[PBEsol on HSE06 geometries] m-hafnium oxide, C–Cu complex (C_O–Cuᵢ), charge 0, spin 1/2, on the O site with 4 Hf at a mean 2.20 Å, about C1 symmetry, nucleus: Hf with 6 O at 2.04 to 2.31 Å and 1 C at 2.21 Å, 2.21 Å from the atom with the most spin (remark: hardly checked against measurements for such a metal; the isotropic part lacks core polarization): isotropic ¹⁷⁷Hf hyperfine coupling a = -4.12 MHz, axial ¹⁷⁷Hf hyperfine coupling b (A∥ = a + 2b) = 1.27 MHz
[HISS] β-gallium oxide, Bi replacing Ga (Bi_Ga), Ga site with 6 O ligands, mean bond length 2.00 Å, net spin moment 0 μB when the charge is +2 and 1 μB when it is +1 (remark: the host also self-traps holes; such values missed their lab check): emission width at 0 K (hole capture at charge +1) = 0.60 eV
[HISS] interstitial H in amorphous SnO2, 156-atom sample no. 3, Fermi level at the conduction band minimum, against ½H2 (remark: a learned potential made the glass; not checked against measurements): formation energy at the most stable site (charge +1) = -1.53 eV, formation energy at the most stable site (charge -1, counting only the hydride at -1) = 0.70 eV
[r2SCAN] Ga substituting for Ru in amorphous Ru₇₂B₂₈, unweighted average over sites (remark: a learned potential made the glass): Bader charge of Ga = 0.58 e, Bader volume of Ga = 10.6 Å³, magnetic moment of Ga = 0 μB, distance from Ga to its nearest atom = 2.31 Å
[PBEsol on HSE06 geometries] monoclinic zirconia in No. 14, La–vacancy complex (La_Zr–V_O), charge -2, spin 1/2, on the O site with 3 Zr at a mean 2.09 Å, about C1 symmetry, nucleus: Zr with 6 O at 2.16 to 2.46 Å, with the most spin (remark: not checked against measurements): quadrupole coupling eQVzz/h of ⁹¹Zr = -36.3 MHz
[HSE06 ΔSCF on r2SCAN+rVV10 geometries] CH₃-functionalized a-SiO₂ with 4.1 Si-CH₃ sites per nm², C atom (in a molecule with no bond to the surface; bonded to 2 H, O and C; one of 3 alike) of intact adsorbed (3-aminopropyl)triethoxysilane, surface coverage 0.69 nm⁻² (remark: not checked against measurements; one small patch, and a learned potential made the glass): core-level C 1s binding-energy shift (relative to C bonded to 2 H, O and C in gaseous APTES) = -0.29 eV
[DD-RSH-CAM] HfSiO4 in I41/amd, interstitial Ta (remark: a lower state may be missing; spin-orbit coupling matters here, and is left out; less sure for a partly filled d or f shell; this method missed its lab check): transition level above valence band (-1/-2) = 7.40 eV, transition level below conduction band (-1/-2) = 1.49 eV, transition level above valence band (-4/-5) = 7.74 eV, transition level below conduction band (-4/-5) = 1.15 eV
[harmonic transition-state theory on r2SCAN+rVV10//rev-vdW-DF2] dissociation of adsorbed RuCl₂(CO)₂ into adsorbed RuCl(CO)₂ and Cl on the Al/Ru-terminated RuAl(110) surface (remark: the same calculation in rev-vdW-DF2 missed its lab check on barriers; the slab's lower magnetic state isn't used): log10 of the forward rate constant in s⁻¹ (200 °C) = 8.8, log10 of the forward rate constant in s⁻¹ (300 °C) = 9.5, log10 of the forward rate constant in s⁻¹ (400 °C) = 10.0, log10 of the backward rate constant in s⁻¹ (300 °C, per site at unit coverages) = 9.0
[HSE06 on r2SCAN geometries] amorphous In-Ga-Zn-O (In:Ga:Zn = 1:4:1), Ga atom (bonded to 5 O; 2.98 Å from the defect) at interstitial H (charge -1; as H on metal; nearest metals Ga at 1.6 Å, Zn at 1.8 Å, Ga at 2.8 Å, Ga at 2.9 Å and Ga at 3.0 Å) (remark: such values missed their lab check; a learned potential made the glass; usually not the lowest form at this charge): quadrupole coupling C_Q of ⁷¹Ga = -9.1 MHz
[r2SCAN] amorphous In-Ga-Zn oxide (In:Ga:Zn = 1:1:4), H atom (neighbours Zn at 1.57 Å (which has 3 O), In at 1.95 Å (4 O); nearest O at 2.34 and 2.54 Å) at an O vacancy with one H 3.6 Å away (charge 0; as H on metal; the missing O was bonded to 2 In and 2 Zn; the metals nearest to the vacant site are In at 1.9 Å, In at 2.2 Å, Zn at 2.3 Å, Zn at 2.5 Å and In at 3.5 Å) (remark: not checked against measurements; a learned potential made the glass; it may ionize in a larger cell; this form is never the stable one in HSE06): isotropic ¹H hyperfine coupling = 6.3 MHz, principal ¹H hyperfine value (smallest in size) = 4.9 MHz, principal ¹H hyperfine value (middle in size) = 5.6 MHz, principal ¹H hyperfine value (largest in size) = 8.5 MHz
[r2SCAN+rVV10] ferroelectric t-KNbO₃(001) (P4mm) between (001)-oriented iridium plates with no voltage across them, N = 16 cation planes, terminations NbO₂ (bottom) and KO (top), Ir electrodes, fcc, in-plane lattice set by the film, sharp interfaces, single domain, P toward the top interface (remark: not checked against measurements; sensitive to the k-mesh; a band edge is near the Fermi level in r2SCAN+rVV10, so carriers may spill into the film): out-of-plane electric field in the film (negative if it opposes the polarization) = -0.8 MV/cm
[LAK on r2SCAN geometries] amorphous oxide of Ga and Zn in the atomic ratio 2:1, O atom (bonded to 2 Ga and 1 Zn; 2.74 Å from the defect) at an O vacancy (charge 0; the missing O was bonded to 2 Ga and 1 Zn; nearest metals Ga at 1.5 Å, Ga at 1.6 Å, Zn at 1.6 Å, Zn at 3.7 Å and Ga at 3.8 Å) (remark: such values missed their lab check; a learned potential made the glass): quadrupole coupling C_Q of ¹⁷O = 3.73 MHz
[r2SCAN with HSE06 band edges] CuAu-ordered GaAlAs₂ in No. 115, Mn in an interstitial position (Mnᵢ), ordered alloy, chemical potentials referenced to the elemental phases (remark: a lower state may be missing; not checked against measurements): formation energy with Fermi level in mid gap = 1.64 eV, most stable charge with Fermi level in mid gap = 2 e
[HSE06] interstitial H near the interface of amorphous Al2O3 on ZnO(11-20), z = 1.8 Å into a-Al₂O₃ (z = 0 at interface 1), nearest bonded atoms 1 O at q = +1 and 1 Al at q = -1 (remark: one site in one model): net spin moment (charge state -1) = 0.00 μB, length of the H atom's shortest bond, to Al (charge state -1) = 1.801 Å, intrinsic atomic orbital (IAO) charge of the H atom (charge state -1) = -0.29 e
[r2SCAN+rVV10] fluorinated wurtzite ZnO(10-10), with 11.9 F per nm², ligand transfer F* + TaCl5 → Cl* + TaFCl4, which hands Cl to a top Zn atom (originally bonded to 4 F and 1 O), 1.34 nm² cell (remark: not checked against measurements; the surface is metastable, as it has a lower form): energy of the most strongly bound state found (relative to the separated reactants) = -2.62 eV, reaction energy (from the most strongly bound state found to the separated products) = 1.78 eV
[r2SCAN ΔSCF on r2SCAN+rVV10 geometries] bare Au(111), Cl atom (bonded to 3 Au of the surface) of the adsorbed product of the step SiH2Cl2 → SiH2Cl* + Cl*, coverage 0.86 per nm² (remark: its lab check passed, but had no case like this; the real surface's full reconstruction is left out; the product may have lower forms): core-level Cl 2p3/2 binding energy (from the Fermi level, calibrated to one measured line) = 197.40 eV
[PBEsol] Mo hopping along the Ir/TiN coincidence interface (Ir(111) ∥ TiN(111), Ti-terminated), 16:13 coincidence cell, rotation angle 13.9°, TiN strained by 0.8% and 0.8% (remark: the same calculation in r2SCAN missed its lab check; an idealized interface; metastable, as the host can rebuild around the defect): activation energy including any defect formation (along [-101]) = 4.48 eV, activation energy including any defect formation (along [1-21]) = 4.48 eV, activation energy in the easiest direction minus the bulk's = -0.48 eV, activation energy in the easiest direction minus the bulk's, plus the segregation energy = -0.31 eV
[RPBE//rev-vdW-DF2] surface decomposition of CH₃CH* to CH₂CH* + H* on the Al termination of NiAl(100) (remark: not checked against measurements): reaction energy (each species adsorbed separately) = 0.06 eV
[CCSD(T)//ωB97X-D3(BJ)] gaseous SnH2(NMe2)2, name: bis(dimethylamido)dihydridotin (remark: not checked against measurements; the ion is at best metastable): adiabatic electron affinity = -0.02 eV, anion vertical detachment energy = 1.23 eV
[TASK] Ga vacancy near the HfO₂/GaN(0001) interface, GaN (0001) Ga-face against HfO₂, interface 1, 0.9 Å into GaN, site bonded to 3 N + 1 O (remark: one site in one model; a metastable level in HSE06; the defect moves or rebonds away from this site; includes a wider rearrangement of the stack; not converged with the cell's size; the same calculation in HSE06 missed its lab check): transition level above valence band of GaN (+3/-2) = 1.35 eV, transition level above valence band of GaN (+1/0) = 2.28 eV
[HISS] V_As near the In₀.₅Al₀.₅As/In₀.₅Ga₀.₅As(001) interface, with the In₀.₅Al₀.₅As pseudomorphic, in the In₀.₅Ga₀.₅As, 9.5 Å away from interface 2, site bonded to 2 gallium and 2 indium atoms (remark: one site in one model; one charge is only metastable; the same calculation in HSE06 missed its lab check): transition level above valence band of In0.5Ga0.5As (+3/+1) = -0.11 eV, transition level above valence band of In0.5Ga0.5As (+2/+1) = -0.40 eV, transition level above valence band of In0.5Ga0.5As (+1/0) = 0.99 eV
[r2SCAN] ruthenium monosilicide in No. 221, constant hydrostatic P = −2 GPa, (110)[001] shear, other σ_ij relaxed, stress and strain referenced to the state under P alone: volume change (at 1.4% shear strain) = 0.0 %, volume change (at 3.5% shear strain) = 0.1 %, volume change (at 7% shear strain) = 0.4 %, volume change (at 10.5% shear strain) = 0.9 %
[LAK on r2SCAN geometries] amorphous In-Ga oxide (In:Ga = 3:1), H atom (neighbours Ga at 1.53 Å (which has 3 O), In at 2.45 Å (5 O); nearest O at 2.28 and 2.48 Å) at an O vacancy holding two H (charge 0; as two H on metals; the missing O was bonded to 2 In and 2 Ga; nearest metals Ga at 1.8 Å, In at 2.3 Å, Ga at 2.5 Å, In at 2.6 Å and Ga at 3.5 Å) (remark: such values missed their lab check, which had only other elements; a learned potential made the glass): quadrupole coupling C_Q of ²H = 0.095 MHz, field-gradient asymmetry η = 0.10
[transition-state theory with Eckart tunneling on PW6B95-D3(BJ)//ωB97X-D3(BJ)] homogeneous gas reaction in which MoOF₄ and TiCl₄ swap ligands to yield MoOClF₃ and TiCl₃F (remark: not checked against measurements; part of the path wasn't followed, so the barrier may be higher): log10 of the rate constant in cm³ molecule⁻¹ s⁻¹ (100 °C, high-pressure limit) = -17.1, log10 of the rate constant in cm³ molecule⁻¹ s⁻¹ (200 °C, high-pressure limit) = -16.5, log10 of the rate constant in cm³ molecule⁻¹ s⁻¹ (300 °C, high-pressure limit) = -16.1, log10 of the rate constant in cm³ molecule⁻¹ s⁻¹ (400 °C, high-pressure limit) = -15.8
[HSE06] zirconium silicate in No. 141, F–La complex (F_O–La_Zr), lowest-energy structure taken separately for each charge (remark: not checked against measurements): lowest principal value of the elastic dipole (positive if it expands the crystal) (charge 0) = 21.8 eV, middle principal value of the elastic dipole (positive if it expands the crystal) (charge 0) = 23.8 eV, highest principal value of the elastic dipole (positive if it expands the crystal) (charge 0) = 27.6 eV
[PBEsol ΔSCF on HSE06 geometries] amorphous Al₂O₃/amorphous InGaZn₄O₇ heterostructure, Zn atom (bonded to 1 N at 1.90 Å and 3 O at 1.96 to 2.18 Å; bonded to the added N; 0.1 Å into the amorphous Al2O3 from the interface) at an O vacancy with 2 N in place of 2 O beside it (charge 0; 0.7 Å into the amorphous Al2O3 from the interface) in a stack (remark: atoms' shifts narrowly missed their lab check; one small model of the interface; includes a wider rearrangement of the stack; atoms move off their sites; includes this model's interface dipole): core-level Zn 2p binding-energy shift (relative to the mean line inside the amorphous InGaZn4O7 without the defect) = 0.44 eV, initial-state part of the Zn 2p shift (relative to the mean line inside the amorphous InGaZn4O7 without the defect) = 0.57 eV, final-state (screening) part of the Zn 2p shift (relative to the mean line inside the amorphous InGaZn4O7 without the defect) = -0.13 eV
[DD-PBE0 on HSE06 geometries] wurtzite GaN in P63mc, Fe on Ga's site next to Mg on Ga's site, charge 0, spin 2, about Cs symmetry, nucleus: Ga with 4 N at 1.91 to 1.98 Å, 3.21 Å from the atom with the most spin, mean of 2 alike (remark: the sign means little, as η is near 1): quadrupole coupling eQVzz/h of ⁶⁹Ga = 12.2 MHz
[PBE0-D3(BJ)//ωB97X-D3(BJ)] intermediate of the gas-phase ligand exchange Co(Me-amd)2 + BH3 → CoH(Me-amd) + BH2N(C(CH3)(NCH3))(CH3), quartet, with both the old and the new bonds; Me-amd: N,N'-dimethylacetamidinate (remark: not checked against measurements): enthalpy at 298 K relative to the separated reactants = -244.7 kJ/mol
[PBEsol] volume diffusion of bromine in rhodium (remark: the same calculation in r2SCAN missed its lab check): energy of the substitutional Br above the most stable state of Br there = 0.00 eV, energy of the pair of substitutional Br and a vacancy on Rh sites above the most stable state of Br there = 1.06 eV
[harmonic transition-state theory on rev-vdW-DF2] dissociation of adsorbed Al(CH₃)₂Cl into adsorbed Al(CH₃)Cl and CH₃ on the Al/Ir-terminated IrAl(110) surface already bearing 7.8 CH₃ per nm², surface cell area 1.02 nm² (remark: this method missed its lab check on clean surfaces' barriers; the barrier may be too high, as the path starts above the reactants' lowest state; a structure isn't fully relaxed; may be too fast, as any rise to the separated fragments isn't counted): log10 of the forward rate constant in s⁻¹ (200 °C) = -14.8, log10 of the forward rate constant in s⁻¹ (300 °C) = -10.3, log10 of the forward rate constant in s⁻¹ (400 °C) = -7.0, log10 of the reaction probability per collision from the gas (300 °C, if the layer doesn't block it) = -22.8
[r2SCAN+rVV10//rev-vdW-DF2] Al(Me-amd)Cl₂* on Al-terminated Ni₂Al₃(101̄1), Me-amd: N,N'-dimethylacetamidinate (remark: the same calculation in rev-vdW-DF2 missed its lab check on binding energies): harmonic free energy of adsorption at 10 Pa (200 °C) = -1.16 eV, harmonic free energy of adsorption at 10 Pa (300 °C) = -0.80 eV, harmonic free energy of adsorption at 10 Pa (400 °C) = -0.45 eV
[RPBE on r2SCAN+rVV10 geometries] (001)-oriented polar orthorhombic Hf₀.₅Zr₀.₅O₂ (space group Pca2_1) between short-circuited nitrogen-terminated TiN(111) electrodes, 8 cation planes thick, ordered alloy, rock-salt TiN strained to fit the film, abrupt single-domain model, polarization counted from cubic fluorite, with 1 O added for each outermost cation at its top interface, at the bottom electrode (remark: the same calculation in r2SCAN+rVV10 missed its lab check; an electrode reconstructed; sensitive to spin; includes any change in the interface's bonding): change in the electron barrier on polarization switching (pointing away from the electrode minus toward it) = -2.12 eV